Calculated properties

| Compound | Case | Functional | Remark | Result |
|---|---|---|---|---|
| cluster of 5 Mo atoms on Cu(100) | most stable 3D or vertical isomer | r2SCAN+rVV10 | - | shortest Mo-Mo distance within the cluster 2.42 Å; shortest distance to a surface Cu atom 2.60 Å; net Bader charge on the cluster 1.08 e; net Hirshfeld spin moment on the cluster 0.0 μB; adhesion energy against the free cluster frozen in this shape (positive if bound) 10.84 eV |
| Mo_2 on bare Si(100)-p(2×2) with tilted (buckled) dimers | most stable 3D or vertical isomer | r2SCAN+rVV10 | may include a change of the surface itself; an atom lies within the surface | shortest Mo-Mo distance within the cluster 2.16 Å; shortest distance to a surface Si atom 2.59 Å; net Bader charge on the cluster 0.90 e; net Hirshfeld spin moment on the cluster 1.4 μB; adhesion energy against the free cluster frozen in this shape (positive if bound) 5.41 eV |
| 3-atom Mo cluster on chlorinated monoclinic HfO2(-111), with 2.3 terminal Cl and 6.9 bridging Cl per nm² | putative ground state, reactive adsorption included | r2SCAN+rVV10 | it reacts with the surface, and a lower structure may well be missing | shortest Mo-Mo distance within the cluster 2.15 Å; shortest distance to a surface Cl atom 2.31 Å; net Bader charge on the cluster 1.93 e; net Hirshfeld spin moment on the cluster 0.8 μB; adhesion energy against the free cluster frozen in this shape (positive if bound) 4.50 eV |
| a 2-atom Mo cluster on monolayer MoS2 | lowest heaped or upright form | r2SCAN+rVV10 | - | shortest Mo-Mo distance within the cluster 2.03 Å; shortest distance to a surface S atom 2.62 Å; net Bader charge on the cluster 0.56 e; net Hirshfeld spin moment on the cluster 1.0 μB; adhesion energy against the free cluster frozen in this shape (positive if bound) 1.32 eV |